MgZnSe2 (R3m), Ag substituting for Zn, 1 in 7
functional: PBE+D3(BJ)
remark: doubtful: it includes the strain energy of another functional's geometry
substitution energy: 2.15 eV

MgInAlO4 (R3m), Fe substituting for Mg, 1 in 4
functional: PBE
remark: doubtful
substitution energy: 4.01 eV

Si₂CGe (#156), phosphorus substitutional on carbon (P_C), 1 in 9
functional: PET-OMAD-S (machine-learned potential)
substitution energy: -1.26 eV

ferroelectric TaLiO₃, tungsten substitutional on tantalum (W_Ta), 1 in 8
functional: r2SCAN
remark: doubtful: it includes the strain energy of another functional's geometry
substitution energy: 4.05 eV

Mg₂SSe (#12), phosphorus substitutional on sulfur (P_S), under -2.4% of biaxial strain in the (11-20) plane ({110} on the underlying cubic axes), 1 in 9
functional: LDA
remark: doubtful
substitution energy: 3.19 eV

GaAl₂N₃ (gallium aluminum nitride) (#6), indium substitutional on gallium (In_Ga) (site 1 of 2), 1 in 4
functional: revPBE
remark: doubtful: it includes the strain energy of another functional's geometry
substitution energy: 1.48 eV

Co₃Ti₃Ge₂Si (#143), aluminum substitutional on germanium (Al_Ge) (next to 6 Co and 3 Ti), 1 in 6
functional: r2SCAN
substitution energy: 0.33 eV

scotlandite (PbSO₃), gallium substitutional on lead (Ga_Pb), 1 in 6
functional: LDA
remark: doubtful: it includes the strain energy of another functional's geometry
substitution energy: 1.99 eV